First-principles data

With r2SCAN, we obtain for cubic TaW in Fd-3m an ω_log (r2SCAN) of 14.6 meV, a defect-free London length λL with the r2SCAN functional of 30 nm, a ξ0 (clean limit, r2SCAN) of 2670 nm and a twice the first moment of the Eliashberg function α²F(ω) in r2SCAN of 121 meV².
With Boltzmann equation in r²SCAN, we obtain for orthorhombic barium metaniobate in Pbam a proportion of κL due to wave-like phonon tunnelling at room temperature (Boltzmann equation, r2SCAN) of 17.13 %, a lattice thermal conductivity anisotropy ratio κ_max/κ_min at room temperature (BTE, r2SCAN) of 3.64, a lowest directional κL at room temperature (r2SCAN, phonon BTE) of 1.89 W/mK, an average phonon broadening relative to mode frequency at room temperature from the BTE with the r2SCAN functional of 4.08 %, a directionally averaged lattice thermal conductivity κL at room temperature from the r2SCAN phonon BTE of 3.65 W/mK and an isotropically averaged lattice contribution to the thermal conductivity for a crystallite size of 20 nm at room temperature (DFT, r2SCAN) of 2.72 W/mK.
Calculations on orthorhombic ZrRh in Cmcm with linear response in r²SCAN yield a total EPC strength of 0.25.
With r²SCAN's bands fitted to HSE06's (with spin-orbit coupling), we obtain for FeSi2 in Cmce a bandgap of the input band structure (HSE06 with SOC) of 1.60 eV.
With r²SCAN+rVV10, we obtain for a tetragonal ThPd5Ag2(001) slab in I4/mmm a γ_surf of 1.53 J/m2.
With r2SCAN, we obtain for an orthorhombic Nd2Pt8Si(140) slab in Amm2 a γ_surf of 1.64 J/m2.
Calculations on tetragonal Ta4N5 in I4/m with r2SCAN yield a calculated VBM–CBM gap of 0.00 eV.
Calculations on monoclinic Ta2O2(Se2O5)(SeO3)2 in Pc with r2SCAN yield a high-frequency dielectric constant ε∞ (r2SCAN) of 4.30.
Calculations on tetragonal Al2CS in I-42d with a model fitted to full electron-phonon transport (PBEsol, on bands fitted to HSE06's, with spin-orbit coupling) yield a highest direction-averaged hole power factor (PF), modeled by a fit to full matrix elements of 23 μW/(cm K²).
With r²SCAN, harmonic, we obtain for CuSn2Sb3 in Cc a square root of the one-axis MSD of tin atoms at 298 K calculated with the r²SCAN functional of 0.1151 angstrom.
With r2SCAN, we obtain for a tetragonal Sr2ZnAl7(111) slab in P4mm a γ_surf of 0.97 J/m2.
With HSE06, we obtain for Sr2SnO4 in Cmce (remark: without LO-TO splitting) a highest Γ-point phonon frequency of 768 cm^-1.
Calculations on SbO(AsO4) in P212121 with r2SCAN yield a κph,a (300 K, r2SCAN BTE) of 9.26 W/mK, a lattice thermal conductivity along the b axis at room temperature (BTE, r2SCAN) of 3.82 W/mK, a κph ∥ c (300 K, BTE, r2SCAN) of 5.11 W/mK, a MFP below which phonons contribute 50% of κ_lat at room temperature (r²SCAN, BTE) of 55.6 nm, a r2SCAN-BTE orientationally averaged lattice thermal conductivity at room temperature in the isotopically pure limit of 6.09 W/mK and a fractional four-phonon contribution to the inverse lifetime of heat-carrying phonons at room temperature from Boltzmann transport theory at the r2SCAN level of 11.0 %.
Calculations on tetragonal AgAlGeSe4 in I-4 with AMSET without the carriers' screening of phonons (r²SCAN's bands fitted to HSE06's, with spin-orbit coupling) yield a hole mobility at 600 K (AMSET) of 4 cm²/(V s), a maximum p-type power factor at 600 K from AMSET of 13.2 μW/(cm K²), a Seebeck coefficient calculated with AMSET at 600 K and a hole concentration of 10¹⁹ cm⁻³ of 577 uV/K, a maximum p-type thermoelectric figure of merit at 600 K (assumed κL) of 0.63, a μh (AMSET, 600 K, second-best axis) of 4 cm²/(V s) and a polar optical phonon scattering rate of holes in the pure crystal at 600 K of 236.3 per ps.
With PBEsol, we obtain for orthorhombic ScCoRu in Imma a maximum atomic magnetic moment μ_max of 0.61 μ_B, a magnetization of 0.00 T, a magnitude of the spin polarisation of the Fermi-level density of states of 0.00 % and an energy of the lowest non-ferromagnetic order relative to the ferromagnetic state of -5 meV per magnetic atom.
With r2SCAN, we obtain for tetragonal CeIr2Ge2 in P4/nmm a ΔHf of -0.86 eV per atom.